baddeleyite (zirconium(IV) oxide), Cd_Zr defect, charge -1, spin 1/2, about C1 symmetry, nucleus: Zr with 7 O at 2.06 to 2.29 Å, 2.15 Å from the atom with the most spin by r2SCAN on HSE06 geometries (remark: this charge is never the stable one; the isotropic part is numerically unsure by about 3 MHz; the isotropic part lacks core polarization; in a test radical the isotropic part was over 25% off the all-electron value) => ⁹¹Zr Fermi contact term A_iso 9.67 MHz